Q: What does HSEsol give for LaCuZnGa2 [I-4m2, #119]?
A: The DOS within ~0.4 eV of EF is 0.332 states/eV per atom.

Q: What does LDA give for I_S (next to 3 Mo) in TaMoS4 [P-6m2, #187] (1 in 16)?
A: The DOS within ~0.4 eV of EF is 0.374 states/eV per atom.